V_O with added H near the a-ZrO2/a-Al2O3 interface, d_int = 1.9 Å (in a-Al2O3, from interface #1); DFT-HSE06 (remark: one site in one model; the passivant doesn't stay bonded at the defect); M_tot (spin) for charge state +2: 1 μ_B; d(H–O), shortest bond of the H atom, q = +2: 0.977 Å; net atomic charge on the H atom from IAO population analysis, charge state +2: 0.41 e; largest local magnetic moment by Hirshfeld analysis, on Al, charge state +2: 0.35 μ_B
the gas-phase ligand exchange Sn(N(CH3)2)4 + Si2H6 → SnH(N(CH3)2)3 + CH3N(CH3)SiH2SiH3; PBE0-D3(BJ)//ωB97X-D3(BJ) (remark: not checked against measurements); heat of reaction ΔH at 298 K: -39.3 kJ/mol